Calculated properties

* gaseous c-C2H4O, name: ethylene oxide: PBE0-D3(BJ)//ωB97X-D3(BJ) (remark: not checked against measurements; the ion is at best metastable) AEA (anion rearranges) -0.68 eV, anion vertical detachment energy (after anion rearrangement) 1.58 eV
* elementary step CH3CCH* → CH3CC* + H* on the Si-terminated (011) surface of MnP-type RhSi (axes b < a < c): optB88-vdW//rev-vdW-DF2 (remark: not checked against measurements) energy of reaction with all species adsorbed separately 0.63 eV